| Formula | Case | Theory | Remark | Mean hop length along the easiest endless path [Å] |
|---|---|---|---|---|
| an extra O atom in amorphous Ru70Ta30 | mean over cells | r2SCAN on a learned potential's geometries | a learned potential made the glass | 1.5 |
| an extra H atom in amorphous Ir45Ta55 | mean over cells | r2SCAN on a learned potential's geometries | a learned potential made the glass | 1.3 |
| an extra C atom in amorphous WSi2 | mean over cells | r2SCAN on a learned potential's geometries | a learned potential made the glass | 1.2 |
| additional F atom in a-TiN | mean of the per-cell values | r2SCAN on a learned potential's geometries | a learned potential made the glass | 1.7 |
| additional O atom in a-Al60Ti40 | mean of the per-cell values | r2SCAN on a learned potential's geometries | a learned potential made the glass | 1.5 |
| an extra H atom in amorphous Ti35Al15N50 | mean over cells | r2SCAN on a learned potential's geometries | one hop may have a higher saddle; a learned potential made the glass | 1.6 |
| additional C atom in a-Ru50Ta50 | mean of the per-cell values | r2SCAN on a learned potential's geometries | a learned potential made the glass | 1.5 |
| additional C atom in a-Ta4N5 | mean of the per-cell values | r2SCAN on a learned potential's geometries | a learned potential made the glass | 1.0 |